{"formula": "ordered WSe0.5Te1.5", "sg": "P3m1", "case": "at p = 4.5 GPa", "xc": "r²SCAN+D3(BJ)", "minimum optical phonon frequency ω_min at the Γ point (imaginary modes negative) [cm^-1]": 33.27}
{"formula": "Ti2ZrMoS8", "sg": "C2/m", "xc": "MACE-MPA-0 (machine-learned potential)", "minimum optical phonon frequency ω_min at the Γ point (imaginary modes negative) [cm^-1]": -91.34}
{"formula": "carbon", "case": "nanosheet, in-plane uniaxial ε = +0.5%, ⊥ shortest lattice translation", "xc": "LDA", "minimum optical phonon frequency ω_min at the Γ point (imaginary modes negative) [cm^-1]": 894.1}
{"formula": "molybdenum(IV) selenide", "case": "nanosheet, uniaxial strain εxx = +0.5%, x ∥ shortest lattice vector", "xc": "Stillinger-Weber (force field)", "minimum optical phonon frequency ω_min at the Γ point (imaginary modes negative) [cm^-1]": 166.6}
{"formula": "ordered Sn0.5Ge0.5O2", "sg": "Cmmm", "case": "[010]–[001] shear strain: +0.75%", "xc": "PBE", "minimum optical phonon frequency ω_min at the Γ point (imaginary modes negative) [cm^-1]": 120.5}
{"formula": "Cu5CdO6", "sg": "Cm", "xc": "MACE-MPA-0 (machine-learned potential)", "minimum optical phonon frequency ω_min at the Γ point (imaginary modes negative) [cm^-1]": 34.64}
{"formula": "FeMg3S8", "sg": "R-3", "xc": "MACE-MPA-0 (machine-learned potential)", "minimum optical phonon frequency ω_min at the Γ point (imaginary modes negative) [cm^-1]": 117.0}
{"formula": "W3Re", "sg": "P2/m", "xc": "EAM (force field)", "minimum optical phonon frequency ω_min at the Γ point (imaginary modes negative) [cm^-1]": 117.2}
{"formula": "Ti2AgAl", "sg": "P4/mmm", "xc": "PET-OMat-S (machine-learned potential)", "minimum optical phonon frequency ω_min at the Γ point (imaginary modes negative) [cm^-1]": 109.5}
{"formula": "ordered HgS0.5Se0.5", "sg": "R-3m", "xc": "WC", "minimum optical phonon frequency ω_min at the Γ point (imaginary modes negative) [cm^-1]": -66.84}
{"formula": "SnSi5C6", "sg": "P31m", "xc": "PBE", "minimum optical phonon frequency ω_min at the Γ point (imaginary modes negative) [cm^-1]": 188.0, "direction-averaged optical dielectric constant": 7.632, "n∞ (orientational average)": 2.763, "birefringence Δn (ne − no)": 0.063}
{"formula": "GaAlBi2", "sg": "P-4m2", "case": "+2% uniaxial strain along [001]", "xc": "LDA", "minimum optical phonon frequency ω_min at the Γ point (imaginary modes negative) [cm^-1]": 37.29}